r2SCAN0 gives monoclinic BaAgBiS3 [#11] a calculated band gap of 2.83 eV.
r²SCAN predicts that tetragonal Pu3Sn [#99] ((100) biaxial strain, ε_∥ = +1.5%, ε_⊥ = 0) has a net magnetization of 0.00 Bohr magnetons per atom.
EAM (force field) gives hexagonal WPt5 [#189] a Voigt–Reuss–Hill shear modulus of 42.51 GPa, a Young's modulus (Voigt–Reuss–Hill average) of 120.1 GPa, an elastic stiffness c11 of 313.7 GPa, an elastic stiffness c12 of 216.7 GPa, an elastic stiffness c13 of 167.6 GPa and an elastic stiffness c33 of 329.1 GPa.
PBEsol predicts that orthorhombic Cs2Cu2ZrTe4 [#21] (-0.75% biaxial strain parallel to (001)) has an atomic volume of 31.8 Å³/atom.
r2SCAN+SOC predicts that Ta2AlC MAX phase [#194] has a calculated band gap of 0.00 eV. Experiment gives Ta2AlC (P63/mmc) a band gap of 0 eV (211 MAX phase, a metal, no gap).
HSE06 gives Au2HgSiSTe3 [Cm] a calculated direct gap E_g,dir of 0.836 eV and a directionally averaged hole effective mass (harmonic mean) of 0.213 m_0.
PET-OMAD-S (machine-learned potential) predicts that trigonal Hf3ZrSb2As2 [#164] (+3% biaxial strain parallel to (10-10)) has an energy difference ΔE with respect to the unstrained lattice of 19.25 meV/atom and a half-trace of the in-plane stress tensor (compression negative) of 4.930 GPa.
r²SCAN predicts that GaScIn2N4 [I-4m2] has an atomic volume of 11.7 Å³/atom.
r²SCAN predicts that orthorhombic Zr3Bi2Sb [#63] has a calculated band gap of 0.00 eV.
r²SCAN gives tetragonal VIrGe [#111] an atomic volume of 16.5 Å³/atom.
PBEsol+D3(BJ) predicts that La [Im-3m] has a N(E) within ~0.2 eV of E_F of 2.759 states/eV per atom and an average band velocity magnitude at E_F of 3.232 10⁵ m/s.
revTPSS predicts that cubic RhRu7 [#225] (remark: doubtful: it includes the strain energy of another functional's geometry) has a heat of formation of 0.10 eV per atom.